Simulation summary

1. SrLa2Sn2 (space group P4/mbm): r2SCAN mean Bader charge (Sr) 1.20 e, mean Bader charge (La) 1.26 e, mean Bader charge (Sn) -1.86 e
2. GeO2 (space group P6322): r2SCAN theoretical least direct gap 4.22 eV [experiment: GeO2 (rutile, P42/mnm): optical gap 5.35 eV (direct-allowed transition)]
3. SnNaCsI6 (space group P312): r2SCAN+rVV10 band centre from the valence band top (filled shells, I 5p) -0.96 eV
4. calcium ethanedioate (space group Pmna): r2SCAN distance to the next valence band 0.00 eV
5. Zr2EuPbO6 (space group Imm2): r2SCAN theoretical band gap 0.31 eV
6. Ga2AgLa (space group Pnma): r2SCAN theoretical band gap 0.00 eV
7. C10H9BrO3 (space group P21): r2SCAN+rVV10 formation energy -0.21 eV per atom
8. AcBiNa2F8 (space group Pmmm): r2SCAN shifted to the HSE06 gap + spin-orbit coupling onset of direct absorption at 1 per μm 5.92 eV, theoretical onset above band gap 0.55 eV, onset of direct absorption at 10 per μm 5.92 eV, direct absorption at 589 nm 0.00 per μm, efficiency of an ideal solar cell 0.5 μm thick by direct absorption 0.0 %
9. IrFe2Cr (space group I4/mmm): r2SCAN states at the Fermi level per eV per atom of its element (Cr 3d) 0.74, states at the Fermi level per eV per atom of its element (Fe 3d) 0.77, states at the Fermi level per eV per atom of its element (Ir 5d) 0.46
10. Al4Pt3Sr2Ge (space group P-4m2): r2SCAN resistivity times mean free path along worst axis 60.2 ×10⁻¹⁶ Ω m²
11. C3H7N5O6 (space group P-1): r2SCAN+rVV10 distance to the next valence band 0.00 eV
12. BiAgLi2Br6 (space group C2): r2SCAN shifted to the HSE06 gap + spin-orbit coupling refractive index at long wavelengths 2.22, electronic permittivity 4.92, refractive index at 589 nm 2.42, birefringence at long wavelengths 0.118, birefringence at 589 nm 0.201, Abbe number 5.5